First-principles data

Task: estimate the HSE12 result for monoclinic In₂Ga₂P₃As (Pm, no. 6).
Answer: calculated maximum gap around the Fermi energy 1.529 eV and calculated gap between the highest occupied and lowest unoccupied levels 1.529 eV

Q: What does PBEsol give for the (100) surface of Cs2MgCl4 (I4/mmm) (10.1 Å film)?
A: The surface energy per unit area is 0.2 J m⁻².

Q: What does rVV10 give for a two-dimensional crystal of monoclinic Bi₂Sb₄Se₄Te₅ (Cm, no. 8) (2L) (remark: doubtful)?
A: The electron affinity χ is 4.8 eV.

Task: estimate the rev-vdW-DF2 result for rhombohedral Rh(0001) surface (R3̄m, no. 166) (6.5 Å thick film) (remark: doubtful: it includes the strain energy of another functional's geometry).
Answer: surface energy per unit area 2.3 J m⁻²

Q: What does mBEEF give for a neutral P vacancy in monoclinic CrPO₅ (Cc, no. 9) (28-atom simulation cell)?
A: The net μ_spin per cell is 1 Bohr magnetons and the largest on-site spin moment is 0.430 Bohr magnetons.

Task: estimate the SCAN+rVV10 result for tetragonal MnAu₄Ag (P4/mmm, no. 123) (remark: not the ground state).
Answer: calculated E_gap 0.0 eV

Q: What does PBEsol give for the (100) surface of Ta2Ni3 (P4/nmm) (9.4 Å film)?
A: The WF is 4.3 eV.

Q: What does SevenNet-l3i5 (machine-learned potential) give for rhombohedral Lu₈O₈H₇F (R3m, no. 160)?
A: The incompressibility is 124 GPa.

Q: What does PBEsol give for Sr2CaPd4Sb3 (C222)?
A: The electronic density of states near the Fermi level (within about 0.4 eV) is 0.455 states/eV per atom.

Task: estimate the OFR2 result for a neutral Se vacancy (site 3 of 3) in trigonal Mg₄Zn₄S₅Se₃ (P3m1, no. 156) (relative to the pure elements, supercell of 48 atoms) (remark: doubtful: it includes the strain energy of another functional's geometry).
Answer: formation energy 3.8 eV

Task: estimate the r²SCAN+SOC result for tetragonal LaYBC₂(100) surface (I4mm, no. 107) (7.5 Å thick film).
Answer: electronic density of states near the Fermi level (within about 0.2 eV) 0.430 states/eV per atom

Task: estimate the LDA result for hexagonal MgYAl(101̄0) surface (P6₃/mmc, no. 194) (17.4 Å thick film).
Answer: WF 3.7 eV

Q: What does SOGGA11 give for BaAs2P (C2/m) (remark: doubtful: the gap is so narrow that the bands may be inverted)?
A: The directional harmonic mean hole mass ⟨1/mh*⟩⁻¹ is 0.371 m_e.

Q: What does HSE06 give for orthorhombic Na₂CuAs (Cmcm, no. 63)?
A: The calculated E_gap is 1.3 eV.

Task: estimate the r²SCAN+SOC result for hexagonal TaAl(112̄0) surface (P6₃/mmc, no. 194) (8.7 Å thick film) (remark: doubtful).
Answer: electronic density of states near the Fermi level (within about 0.2 eV) 0.619 states/eV per atom

Task: estimate the rev-vdW-DF2 result for the (11-20) surface of Au3Sb2 (R-3m) (7.9 Å film).
Answer: WF 4.9 eV